{"compound": "α-Al2O3", "system": "nearest-neighbor O(i)–O(i) pair, charge -2, atom: O with 1 O at 1.42 Å and 2 Al at 1.81 Å, part of the defect", "method": "r2SCAN ΔSCF", "remark": "such values missed their lab check", "ΔE_B(O 1s) relative to the perfect crystal [eV]": 1.15, "initial-state contribution to the O 1s core-level shift relative to the perfect crystal [eV]": 1.31, "final-state relaxation contribution to the O 1s BE shift from the perfect-lattice value [eV]": -0.16}
{"compound": "pristine (-111) facet of m-ZrO2", "system": "F atom (bonded to 2 Zr of the surface) of reacted XeF2 (split into Xe (on Zr) and 2 × F (on Zr)), surface concentration Γ = 0.75 nm⁻²", "method": "HSE06 ΔSCF on r2SCAN+rVV10 geometries", "remark": "its lab check passed, but had no case like this; other products may be lower", "F 1s XPS binding energy referred to the vacuum level of the surface before adsorption and calibrated to a single measured peak [eV]": 689.85}
{"compound": "the gas-phase dissociative ionization e⁻ + InH(NMe2)2 → InH(NMe2) + NMe2⁺ + 2 e⁻", "method": "r2SCAN-D4//ωB97X-D3(BJ)", "remark": "not checked against measurements; a ground state's spin is unsure; the ion is taken intact, though it has a lower isomer", "reaction threshold energy from thermochemistry at 0 K [eV]": 10.79}
{"compound": "gaseous Zr(NH2)2⁻", "system": "doublet, anion of: diamidozirconium", "method": "ωB97X-D3(BJ)", "net atomic charge of zirconium in the Hirshfeld scheme [e]": -0.34, "sum of Hirshfeld atomic charges within each amido ligand [e]": -0.33, "net Hirshfeld spin population at the Zr site": 0.99, "ρ_spin(Hirshfeld) per NH₂ ligand": 0.01}
{"compound": "the gas-phase dissociation RhI4 → RhI3 + I", "method": "B2GP-PLYP-D3(BJ)//ωB97X-D3(BJ)", "remark": "not checked against measurements; a ground state's spin is unsure", "BDE at 0 K [eV]": 1.51}
{"compound": "La2Ni2In", "space_group": "Pbam, No. 55", "system": "DFT-r2SCAN optimised structure, c_0 < a_0 < b_0", "method": "PBEsol + Boltzmann transport with a constant mean free path", "remark": "the same calculation in r2SCAN missed its lab check; so anisotropic that a polycrystal's value can lie far from the mean", "Hall carrier density at 295 K from the absolute value of the average Hall coefficient [×10²² cm⁻³]": 1.71, "μ_H/λ at 295 K (mean free path λ in nm) [cm²/(V s)]": 1.74}
{"compound": "(-111) surface of β-ZrF4", "system": "ligand transfer F* + SiHCl(CH3)2 → Cl* + SiHF(CH3)2, which hands Cl to a top Zr atom (originally bonded to 6 F), cell area 1.80 nm²", "method": "rev-vdW-DF2//r2SCAN+rVV10", "remark": "r2SCAN+rVV10 missed its lab check on barriers; the barrier may be largely the molecule's release from another site", "reaction barrier with respect to the adsorbed reactant [eV]": 0.94, "transition-state energy vs. reactants at infinite separation [eV]": 0.42, "E_a,rev (from the adsorbed products) [eV]": 0.77, "overall barrier including desorption (largest rise from any state to a later one) [eV]": 0.94}
{"compound": "In-Zn-O in the amorphous phase (In:Zn at. ratio 1:1)", "system": "O atom (bonded to 2 In and 2 Zn; 2.84 Å from the defect) at an O vacancy holding one H (charge +1; as H on metal; the missing O was bonded to 1 In and 3 Zn; nearest metals Zn at 1.9 Å, In at 1.9 Å, Zn at 2.1 Å, Zn at 2.6 Å and Zn at 3.3 Å)", "method": "LAK on r2SCAN geometries", "remark": "such values missed their lab check; a learned potential made the glass", "electric quadrupole coupling constant C_Q of the O-17 nucleus [MHz]": -2.74}
{"compound": "scission of chemisorbed CH3NH2 into adsorbed CH2NH2 and adsorbed H on CsCl-type RuSi(110) with Ru/Si termination", "method": "harmonic transition-state theory on rev-vdW-DF2", "remark": "this method missed its lab check on barriers", "decadic logarithm of the forward rate coefficient in s⁻¹ at 200 °C": 0.7, "decadic logarithm of the forward rate coefficient in s⁻¹ at 300 °C": 2.8, "decadic logarithm of the forward rate coefficient in s⁻¹ at 400 °C": 4.2, "log10(k_rev/s⁻¹) at 300 °C, per site at unit coverages": 6.7, "log10 of the reactive sticking coefficient at 300 °C": -4.5}
{"compound": "Cl-covered Ag(100) at a coverage of 9.0 Cl atoms/nm², starting from the clean surface", "system": "reaction Cl(g) → Cl(surface), cell area 1.33 nm²", "method": "RPBE//r2SCAN+rVV10", "remark": "r2SCAN+rVV10 missed its lab check; a rebuilt layer, which a real surface needn't reach", "average reaction energy from zero to this coverage [eV]": -2.34}
{"compound": "Cl2 adsorbed on bare Al(111)", "system": "coverage 0.91 per nm², reacted: split into 2 × Cl (on Al), 1 Cl-Cl bond opened", "method": "rev-vdW-DF2", "remark": "the same calculation in r2SCAN+rVV10 missed its lab check", "reactive adsorption energy relative to the gas-phase molecule (negative = exothermic) [eV]": -4.43}
{"compound": "a-InGaZnO (In:Ga:Zn = 3:1:1)", "system": "O atom (neighbours Ga at 1.83 Å (which has 4 O), Zn at 2.05 Å (4 O), In at 2.15 Å (6 O); H at 2.27 Å; 2.27 Å from the defect) at interstitial H (charge 0; as H on metal; nearest metals In at 1.9 Å, Ga at 2.0 Å, Zn at 2.4 Å, In at 3.5 Å and Zn at 3.6 Å)", "method": "LAK on r2SCAN geometries", "remark": "a learned potential made the glass; the structure isn't a minimum in HSE06; this form is never the stable one in HSE06", "spin-up minus spin-down s-electron count in the atomic PAW sphere [electrons]": 0.003, "on-site p spin magnetisation within the PAW radius [electrons]": 0.069}
{"compound": "the aqueous equilibrium [Y(NH3)(H2O)7]³⁺ ⇌ [Y(NH3)(OH)(H2O)6]²⁺ + H⁺", "method": "ωB97M-V/SMD//B3LYP-D4 with 12 explicit outer waters", "remark": "this method missed its lab check; the method's mean absolute error on like measurements is 1.6 log units", "acid dissociation constant (pKa) at 25 °C": 6.4, "standard reaction Gibbs energy at 25 °C [kJ mol⁻¹]": 36.6}
{"compound": "Ge", "space_group": "P63/mmc", "system": "Bi on Ge's site at the I3 (T2) stacking fault on (0001), charge +1", "method": "PBEsol on rescaled r2SCAN geometries (VASP)", "remark": "not checked against measurements", "E_seg at the site nearest the fault plane, negative for binding [eV]": -0.004}
{"compound": "dissociation of adsorbed CH2CNHCH into adsorbed CH2CNHC and H on the Co/Si-terminated CoSi(100) surface", "method": "rev-vdW-DF2", "TS C···H distance (bond cleavage) [Å]": 1.59, "magnitude of the imaginary vibrational wavenumber at the saddle point, slab kept rigid [1/cm]": 674, "net Bader charge of the adsorbate at the transition state [e]": -1.22, "ZPE correction to the forward barrier [eV]": -0.14}
{"compound": "gas-phase reaction BH2(NMe2) → BH2 + NMe2", "method": "a collision-limit estimate on r2SCAN-D4//PBE0-D3(BJ)", "remark": "not checked against measurements", "log10(k∞,max/s⁻¹) at 200 °C": -38.1, "log10(k∞,max/s⁻¹) at 300 °C": -28.1, "log10(k∞,max/s⁻¹) at 400 °C": -21.0}